DFT results

At the r²SCAN level, a C substitutional on O (C_O) in La2O (P4/mmm) (1/8 substitution) shows a cell parameter a of 3.727 angstrom, a c-axis length of 5.090 angstrom, an average bond length at the dopant site (6 nearest neighbors) of 2.620 angstrom and a change in average atomic volume of 2.077 %.